Calculated properties

Ca2Pb3O8 (space group No. 12)
functional: r2SCAN
smallest first-neighbour distance of calcium: 2.322 Å
d_max from Ca to its first coordination shell: 2.498 Å